{"formula": "diamond cubic Si", "sg": "Fd-3m", "case": "Pt on Si's site next to Zn on Si's site, in its lowest form at each charge", "xc": "DD-r²SCAN", "lowest principal elastic dipole moment at charge -1 and EF = Ev (positive sign: defect expands the lattice) [eV]": -4.9, "intermediate principal component of the defect elastic dipole in charge state -1, Fermi energy at the valence-band maximum, positive for a defect that expands the host [eV]": -1.6, "P_max(q = -1, EF = E_VBM), largest eigenvalue of the elastic dipole tensor (positive = expansion) [eV]": 6.4}
{"formula": "SiBrCl(ads) → SiBr(ads) + Cl(ads) on clean Si-terminated ZrSi2(021), axes c < a < b", "xc": "RPBE//rev-vdW-DF2", "remark": "the saddle is mainly another motion than the bond's breaking", "barrier height from the adsorbed reactant to the transition state [eV]": 0.29}
{"formula": "c-indium sesquioxide", "case": "Hf_In–N_O pair, minimum-energy configuration at every charge state", "xc": "HSE06", "remark": "the pair may not be bound; not checked against measurements", "lowest principal elastic dipole moment at charge +2 and EF = Ev (positive sign: defect expands the lattice) [eV]": -0.3, "intermediate principal component of the defect elastic dipole in charge state +2, Fermi energy at the valence-band maximum, positive for a defect that expands the host [eV]": 4.1, "P_max(q = +2, EF = E_VBM), largest eigenvalue of the elastic dipole tensor (positive = expansion) [eV]": 8.3}
{"formula": "Ag diffusion along the Σ5 (310)[001] symmetric tilt grain boundary in fcc Rh", "xc": "r²SCAN", "remark": "this method missed its lab check; may depend on the cell's width", "migration activation energy Em of interstitial(cy) Ag parallel to [001] [eV]": 1.05, "migration activation energy Em of interstitial(cy) Ag parallel to [1-30] [eV]": 1.17}
{"formula": "amorphous Ga-Zn oxide (Ga:Zn = 5:1)", "case": "O atom (bonded to 3 Ga at 1.86 to 1.91 Å) (the higher in coupling of 2 such), defect-free, quenched sample 3", "xc": "r²SCAN with semicore states", "remark": "such values missed their lab check; a learned potential made the glass", "C_Q(¹⁷O) [MHz]": 6.35}
{"formula": "scission of surface-bound CNH2 into surface-bound NH2 and a carbon adatom on the Si termination of Mo5Si3(110)", "xc": "harmonic transition-state theory on r²SCAN+rVV10//rev-vdW-DF2", "remark": "the same calculation in rev-vdW-DF2 missed its lab check on barriers", "log10(k1/s⁻¹), forward step, T = 200 °C": -6.3, "log10(k1/s⁻¹), forward step, T = 300 °C": -3.0, "log10(k1/s⁻¹), forward step, T = 400 °C": -0.6, "log10 of the reverse rate coefficient in s⁻¹ per surface site at 300 °C, for unit coverages of the reacting species": -2.9}
{"formula": "HfSiO4", "sg": "I41/amd", "case": "Si on Hf's site next to Ti on Hf's site, in its lowest form at each charge", "xc": "HSE06", "remark": "the supercell may bias an open shell's anisotropy; it may have changed its form; not checked against measurements", "CTL (+1/0) referenced to the valence band edge, cell volume changed hydrostatically by -1.5% [eV]": 0.831, "thermodynamic transition level ε(+1/0) relative to the valence band maximum under -2% biaxial strain in the (001) plane [eV]": 0.739}
{"formula": "hydroxylated m-HfO2(001) surface at a bridging OH coverage of 7.6 nm⁻²", "case": "band of the bend of OH bonded to two Hf (the highest in wavenumber of 4 such; one mode per cell) at the reacting site after the step O-H* + MoO2Cl2 → O-MoO2Cl* + HCl, cell area 1.1 nm²", "xc": "r²SCAN+rVV10", "remark": "not checked against measurements; the product may have lower forms", "IIR per cell (E ⊥ surface) [km/mol]": 0.1}
{"formula": "amorphous In-Ga-Zn-O (In:Ga:Zn = 1:2:1)", "case": "Zn atom (bonded to 4 O at 1.88 to 2.11 Å), quenched structure 8, no defects", "xc": "r²SCAN with semicore states", "remark": "such values missed their lab check; a learned potential made the glass; the sign means little, as η is near 1", "electric quadrupole interaction constant C_Q(⁶⁷Zn) [MHz]": 24.3}
{"formula": "monoclinic zirconium oxide", "sg": "P2_1/c, #14", "case": "Al_Zr–Ga_Zr pair, charge -2, atom: O with 1 Al at 1.92 Å and 2 Zr at 2.13 to 2.17 Å, 1.9 Å from the defect", "xc": "PBEsol ΔSCF on r²SCAN geometries", "remark": "such values missed their lab check", "O 1s core-level shift relative to the same site in the perfect crystal [eV]": -0.87, "ΔEB(O 1s) relative to the perfect-crystal O site average [eV]": -0.65}
{"formula": "(0001) face of beta-Si3N4 carrying 6.0 NH2 sites and 6.0 NH sites per nm²", "case": "band of the C-C stretch of CH3 bonded to C (mixed with the rock of CH3 bonded to C; the higher in wavenumber of 2 such; 2 modes per cell) at the reacting site after the step N-H* + Hf(NEtMe)4 → N-Hf(NEtMe)3* + HNEtMe, cell area 1.5 nm²", "xc": "r²SCAN+rVV10", "remark": "such values missed their lab check in r2SCAN+rVV10; the product may have lower forms", "intensity-weighted average harmonic wavenumber [cm^-1]": 1059}
{"formula": "interstitial H in amorphous In-Mg-Zn oxide (In:Mg:Zn = 3:1:2)", "case": "mean over sites", "xc": "DD-PBE0 + transition-state theory with r²SCAN prefactors", "remark": "a learned potential made the glass; not checked against measurements; in r2SCAN it would probably ionise first at some sites", "log10 of the hop rate (s⁻¹) for the lowest-barrier H jump between metal atoms, charge state -1, 100 °C": 3.7, "log10 of the hop rate (s⁻¹) for the lowest-barrier H jump between metal atoms, charge state -1, 250 °C": 6.5, "log10 of the hop rate (s⁻¹) for the lowest-barrier H jump between metal atoms, charge state -1, 400 °C": 8.0}
{"formula": "gas-phase dissociative ionization e⁻ + NbF5(NCMe) → NbF4(NCMe)⁺ + F + 2 e⁻", "case": "NCMe: acetonitrile", "xc": "B2GP-PLYP-D3(BJ)//ωB97X-D3(BJ)", "remark": "not checked against measurements", "thermochemical threshold at 0 K [eV]": 12.13}
{"formula": "CH2CHCH2-precovered Ru(0001) (2.9 CH2CHCH2 per nm²) with adsorbed CH3CH(CH3)OH", "case": "surface cell area 1.02 nm²", "xc": "RPBE//rev-vdW-DF2", "remark": "the same calculation in rev-vdW-DF2 missed its lab check on clean surfaces", "adsorption energy E_ads (negative = bound) [eV]": 0.51}
{"formula": "Ge(100)-(2×1), with one OH and one H on each dimer, and every OH on the same side of the row", "case": "surface Ge atom (bonded to 3 Ge, and to C of the adsorbate; 1.5 Å below the adsorbate-free surface's top heavy atom) beside reacted ZnEt2 (split into C2H6OZn (with OH from the slab, on O) and C2H5 (on Ge)), coverage 0.78 per nm²", "xc": "r²SCAN on r²SCAN+rVV10 geometries", "remark": "other products may be lower", "Bader charge on Ge in the ground state [e]": 0.41, "final-state Bader charge of Ge, including the core-hole charge [e]": 0.06}
{"formula": "amorphous In-Zn oxide (In:Zn = 2:1)", "case": "Zn atom (bonded to 4 O; 3.48 Å from the defect) at an O vacancy (charge +2; the missing O was bonded to 4 In; nearest metals In at 2.4 Å, In at 2.5 Å, In at 2.5 Å, In at 2.7 Å and Zn at 3.5 Å)", "xc": "r²SCAN", "remark": "such values missed their lab check; a learned potential made the glass", "electric quadrupole interaction constant C_Q(⁶⁷Zn) [MHz]": 28.9, "quadrupolar asymmetry": 0.17}
{"formula": "non-crystalline SiOCN with 11 atom % H (represented by Si40O40N18C10H14)", "case": "reaction Si-N + CH3OH → Si-OCH3 + H-N of one molecule with one Si-N bond, at one 1.75 Å bond picked for a low product, with the attacked Si bonded to 2 O and 2 N, and the leaving N to 3 Si at angles of 125° and 126° to the bond, with the molecule beside it, before it reacts", "xc": "r²SCAN+rVV10", "remark": "the glass is a bond-switching model", "Bader charge on the attacked Si atom [e]": 3.18, "q_Bader(leaving N) [e]": -2.29, "q_Bader(O of the molecule) [e]": -1.20, "net atomic charge of the transferred H from Bader analysis [e]": 0.62}
{"formula": "uncovered (0001) face of cobalt", "case": "surface Co atom (bonded to 9 Co, and to B of the adsorbate; level with the adsorbate-free surface's top heavy atom) beside the adsorbed product of the step B2H6 → H* + B2H5* (B2H6 dissociates at its B-H bond), adsorption density 1.19 nm⁻²", "xc": "r²SCAN+rVV10", "remark": "the product may have lower forms", "min. Co-Co bond distance [Å]": 2.40, "largest bond length d(Co–Co) [Å]": 2.50, "cobalt–boron bond distance to the adsorbate [Å]": 2.18}
{"formula": "bare Pt(111)", "case": "ordered monolayer of the carboxylic acid C12H25NO2 (R-COOH → RCOO* + ½ H2, R = 11-aminoundecyl)", "xc": "BEEF-vdW on rev-vdW-DF2 geometries", "remark": "not checked against measurements; a small difference, which magnifies errors", "energy change per molecule added on taking the packing density from 3.75 to 4.28 per nm² (negative if energy is released) [eV]": 1.3, "energy change per molecule added on taking the packing density from 4.28 to 5.00 per nm² (negative if energy is released) [eV]": -1.0}
{"formula": "the reaction MoCl4* → MoCl3* + Cl* on Mo(321) precovered with 5.4 Si per nm²", "case": "1.11 nm² cell", "xc": "harmonic transition-state theory on optB88-vdW//rev-vdW-DF2", "remark": "the same calculation in rev-vdW-DF2 missed its lab check on clean surfaces' barriers; may be too fast, as any rise to the separated fragments isn't counted", "log10 of the reactive uptake coefficient per gas-surface collision at T = 300 °C": 0.0}
{"formula": "bare amorphous Al2O3", "case": "O atom (in C2H3O2; bonded to C; accepting an H bond from O) of reacted acetic acid (split into C2H3O2 (on Al) and H (on O)), coverage 0.90 per nm²", "xc": "r²SCAN ΔSCF on r²SCAN+rVV10 geometries", "remark": "one small patch, and a learned potential made the glass; other products may be lower", "EB(O 1s) (adsorbate-free surface E_vac = 0, calibrated to one experimental line) [eV]": 537.59, "ΔEB(O 1s) relative to the substrate line [eV]": 0.72, "initial-state contribution to the O 1s core-level shift relative to the substrate peak [eV]": 0.13, "final-state (screening) contribution to the O 1s binding energy shift from the substrate line [eV]": 0.59}
{"formula": "zinc-blende silicon carbide", "case": "point defect Co_Si, total magnetic moment 4 μB for q = -1 and 3 μB for q = -2", "xc": "DD-r²SCAN", "remark": "the spin is unsure", "charge-state transition level (-1/-2) referenced to the VBM [eV]": 2.12, "charge-state transition level (-1/-2) under the CBM [eV]": 0.49}
{"formula": "elementary step TiBr4* → TiBr3* + Br* over the silicon-terminated (021) facet of C49-phase TiSi2 (axis convention a < c < b)", "xc": "rev-vdW-DF2", "remark": "this method missed its lab check; an adsorbed state has a lower form, perhaps behind a barrier; DFT didn't follow the whole path", "barrier height from the adsorbed reactant to the transition state [eV]": 0.06}
{"formula": "amorphous Ga-Zn oxide (Ga:Zn = 2:1)", "case": "O atom (bonded to 3 Ga and 1 Zn; 2.94 Å from the defect) at interstitial H (charge -1; as H on metal; nearest metals Ga at 1.5 Å, Zn at 2.4 Å, Ga at 2.5 Å, Ga at 2.9 Å and Ga at 3.3 Å)", "xc": "HSE06 on r²SCAN geometries", "remark": "such values missed their lab check; a learned potential made the glass; usually not the lowest form at this charge; the sign means little, as η is near 1", "C_Q(¹⁷O) [MHz]": -1.73}